DFT results

crystal & symmetry & method & result \\
\hline
ilmenite-type CaSnO$_3$ & - & HSE06 & lattice thermal conductivity in its best direction at 300 K by the Boltzmann equation in HSE06 13.32 W/(m K) \\
SrCrReO$_6$ & P312 & r²SCAN & largest atomic moment 2.31 μB; magnetisation 0.00 T; lead of parallel spins over the best other order -1 meV per magnetic atom \\
Sr$_3$La$_4$O$_9$ & Cc & r²SCAN & lattice thermal conductivity in its best direction at 300 K by the Boltzmann equation in r2SCAN 2.45 W/(m K) \\
TiSb2 & I4/mcm & r²SCAN & formation energy -0.42 eV/atom \\
Er$_4$Ni$_3$Ga & Pmm2 & phonons alone in r2SCAN, at 300 K & mean free path of electrons at 300 K in r2SCAN, with any correction for spin-orbit coupling 5.0 nm; phonon-limited resistivity at 300 K 47.47 μΩ cm \\
Sc$_2$Cu$_5$Al$_5$ & P-6m2 & r²SCAN & net magnetic moment 0.00 μB/atom \\
La$_5$Bi$_4$Te & Immm & r2SCAN+rVV10 & formation energy -1.43 eV/atom \\
K3AlO3 & C2/m & r²SCAN & net magnetic moment 0.00 μB/atom \\